Computed values

| crystal | symmetry | method | net spin moment [μ_B/atom] |
|---|---|---|---|
| wurtzite CdTe | P63mc | r2SCAN+rVV10 | 0.00 |
| Mg3ZnO4 | Pm-3m | r2SCAN | 0.00 |